DFT-r2SCAN run on Zn-site-doped ZnO (P63mc, [Nb]/([Nb]+[Zn]) = 6.25%, N_Nb = 2.6×10²¹ cm⁻³), periodic array of neutral dopants, at the undoped r2SCAN lattice, no spin-orbit coupling (remark: not checked against measurements) finished: mean energy of the lowest majority-spin Nb d level in the conduction band (above the valence band edge) = 2.54 eV, bottom of the lowest majority-spin Nb d level in the conduction band (above the valence band edge) = 2.42 eV, top of the lowest majority-spin Nb d level in the conduction band (above the valence band edge) = 2.65 eV, occupied fraction of the lowest Nb d-derived majority-spin level inside the conduction band = 100 %, share on Nb of the lowest majority-spin Nb d level in the conduction band = 77 %
TASK on r2SCAN geometries run on monoclinic β polymorph of Ga2O3 (C2/m) with Ga-site Nb doping (site fraction 4.17%, dopant density 1.6×10²¹/cm³), periodic array of neutral dopants, site beside 6 O, at the undoped r2SCAN lattice, site symmetry m, no spin-orbit coupling (remark: not checked against measurements; dopant states pin the Fermi level, so the carrier count is an estimate) finished: mean energy of the lowest majority-spin Nb d level in the conduction band (above the valence band edge) = 4.51 eV, bottom of the lowest majority-spin Nb d level in the conduction band (above the valence band edge) = 4.46 eV, top of the lowest majority-spin Nb d level in the conduction band (above the valence band edge) = 4.55 eV, occupied fraction of the lowest Nb d-derived majority-spin level inside the conduction band = 84 %, share on Nb of the lowest majority-spin Nb d level in the conduction band = 79 %
LAK on r2SCAN geometries run on β-Ga2O3 (C2/m) with Nb on 2.5% of the Ga sites (9.5×10²⁰ cm⁻³), periodic array of neutral dopants, site beside 6 O, at the undoped r2SCAN lattice, site symmetry m, no spin-orbit coupling (remark: not checked against measurements; dopant states pin the Fermi level, so the carrier count is an estimate) finished: mean energy of the lowest majority-spin Nb d level in the conduction band (above the valence band edge) = 4.01 eV, bottom of the lowest majority-spin Nb d level in the conduction band (above the valence band edge) = 4.00 eV, top of the lowest majority-spin Nb d level in the conduction band (above the valence band edge) = 4.02 eV, occupied fraction of the lowest Nb d-derived majority-spin level inside the conduction band = 36 %, share on Nb of the lowest majority-spin Nb d level in the conduction band = 75 %
DFT-r2SCAN run on InGaZnO4 (R3m) with [Nb_Zn] = 7.7×10²⁰ cm⁻³ (6.25% of all Zn sites), crystal with Ga and Zn in separate layers, periodic array of neutral dopants, at the undoped r2SCAN lattice, no spin-orbit coupling (remark: not checked against measurements; dopant states pin the Fermi level, so the carrier count is an estimate) finished: mean energy of the lowest majority-spin Nb d level in the conduction band (above the valence band edge) = 3.04 eV, bottom of the lowest majority-spin Nb d level in the conduction band (above the valence band edge) = 3.03 eV, top of the lowest majority-spin Nb d level in the conduction band (above the valence band edge) = 3.05 eV, occupied fraction of the lowest Nb d-derived majority-spin level inside the conduction band = 74 %, share on Nb of the lowest majority-spin Nb d level in the conduction band = 75 %
HSE06 on r2SCAN geometries run on In2O3 (Ia-3) doped on In sites at an atomic ratio Nb/(Nb + In) = 6.25% (1.9×10²¹ cm⁻³), periodic array of neutral dopants, site beside 6 O, at the undoped r2SCAN lattice, site symmetry 2, no spin-orbit coupling (remark: not checked against measurements; another form is close in energy, and other methods may prefer it) finished: mean energy of the lowest majority-spin Nb d level in the conduction band (above the valence band edge) = 3.50 eV, bottom of the lowest majority-spin Nb d level in the conduction band (above the valence band edge) = 3.40 eV, top of the lowest majority-spin Nb d level in the conduction band (above the valence band edge) = 3.54 eV, occupied fraction of the lowest Nb d-derived majority-spin level inside the conduction band = 100 %, share on Nb of the lowest majority-spin Nb d level in the conduction band = 73 %